Computed values

Compound  System  Functional  Remark  Migration barrier over 10 Å from the lowest-energy site [eV]
single Na interstitial in bond-switching amorphous SiO2 of ordinary density  q = 0, mean over supercells  DD-PBE0 on r²SCAN geometries  not checked against measurements; the glass is a bond-switching model; charge or spin leaves the guest in some cells; an electronic state is unsure  0.38
interstitial Cu in amorphous Ga2O3  q = +2, mean over supercells  r²SCAN  not checked against measurements; a learned potential made the glass; a lower path may be missing  3.15
interstitial Ru in amorphous ZrO2  q = 0, mean over supercells  r²SCAN  not checked against measurements; a learned potential made the glass; an electronic state is unsure  2.47
interstitial Al in amorphous Ta2O5  q = +3, mean over supercells  HSE06 on r²SCAN geometries  not checked against measurements; a learned potential made the glass; a lower path may be missing  2.78
an extra Ru atom in amorphous MgSiO3  charge +1, mean over cells  PBEsol on r²SCAN geometries  not checked against measurements; a learned potential made the glass; an electronic state is unsure; a lower path may be missing  1.75
single Al interstitial in bond-switching amorphous SiO2 of ordinary density  q = +1, mean over supercells  PBEsol on r²SCAN geometries  not checked against measurements; the glass is a bond-switching model; a lower path may be missing  1.83
an extra Cu atom in hydrogenated amorphous silicon, with 10% H  charge +1, mean over cells  r²SCAN  not checked against measurements; a learned potential made the glass  1.14
interstitial Li in amorphous ZnSnO3  q = +1, mean over supercells  HSE06 on r²SCAN geometries  not checked against measurements; a learned potential made the glass  1.58
interstitial Zn in amorphous InGaZnO4  q = +2, mean over supercells  r²SCAN+rVV10 on r²SCAN geometries  not checked against measurements; a learned potential made the glass; a lower path may be missing  1.92
an extra Ir atom in amorphous HfO2  charge 0, mean over cells  DD-PBE0 on r²SCAN geometries  not checked against measurements; a learned potential made the glass; a lower path may be missing  3.11
interstitial Y in amorphous Si3N4  q = +1, mean over supercells  PBEsol on r²SCAN geometries  not checked against measurements; a learned potential made the glass; the guest binds to a flaw of the glass in some cells; a lower path may be missing  5.52
single Na impurity in organosilicate low-k glass (SiCOH) with one methyl group for each three Si  q = +1, mean over supercells  r²SCAN+rVV10 on r²SCAN geometries  not checked against measurements; the glass is a bond-switching model  0.60
interstitial Ru in amorphous GeSe2  q = 0, mean over supercells  r²SCAN+rVV10 on r²SCAN geometries  not checked against measurements; a learned potential made the glass; a saddle is unconfirmed; the guest binds to a flaw of the glass in some cells; an electronic state is unsure; a lower path may be missing  3.18
an extra K atom in amorphous Nb2O5  charge +1, mean over cells  r²SCAN  not checked against measurements; a learned potential made the glass  2.44
an extra Zn atom in amorphous In2O3  charge +2, mean over cells  r²SCAN+rVV10 on r²SCAN geometries  not checked against measurements; a learned potential made the glass; a lower path may be missing  1.97
interstitial Al in amorphous Al3O3N  q = +3, mean over supercells  HSE06 on r²SCAN geometries  not checked against measurements; a learned potential made the glass; a lower path may be missing  2.94
interstitial Cs in amorphous Si3N4  q = +1, mean over supercells  r²SCAN+rVV10 on r²SCAN geometries  not checked against measurements; a learned potential made the glass; the guest binds to a flaw of the glass in some cells; a lower path may be missing  8.07
an extra Ru atom in hydrogenated amorphous silicon nitride (SiN:H) with 20% H  charge 0, mean over cells  DD-PBE0 on r²SCAN geometries  not checked against measurements; the glass is a bond-switching model; a lower path may be missing; an electronic state is unsure  3.10
isolated Mg atom dissolved interstitially in an amorphous Si-rich SiN:H dielectric (H atomic fraction 13%)  q = 0, mean over supercells  HSE06 on r²SCAN geometries  not checked against measurements; the glass is a bond-switching model; a lower path may be missing  2.98
an extra Mg atom in phosphosilicate glass with one P to eight Si  charge 0, mean over cells  DD-PBE0 on r²SCAN geometries  not checked against measurements; the glass is a bond-switching model; a lower path may be missing  3.21
isolated Sn atom dissolved in a-SiOₓ of composition x = 1.5  q = 0, mean over supercells  HSE06 on r²SCAN geometries  not checked against measurements; the glass is a bond-switching model; an electronic state is unsure  1.65
one Ru atom inserted into an a-C:H network containing 36% hydrogen  q = 0, mean over supercells  HSE06 on r²SCAN geometries  not checked against measurements; the glass is a bond-switching model; a saddle is unconfirmed  3.71
an extra Rb atom in hydrogenated amorphous silicon carbonitride (SiCN:H) with 39% H  charge +1, mean over cells  HSE06 on r²SCAN geometries  not checked against measurements; the glass is a bond-switching model  0.81
an extra Na atom in amorphous sp²-bonded BN  charge +1, mean over cells  r²SCAN+rVV10 on r²SCAN geometries  not checked against measurements; the glass is a bond-switching model  1.60
interstitial Sc in amorphous SiO2  q = +1, mean over supercells  r²SCAN+rVV10 on r²SCAN geometries  the same calculation in r2SCAN missed its lab check; a learned potential made the glass; an electronic state is unsure; a lower path may be missing  3.00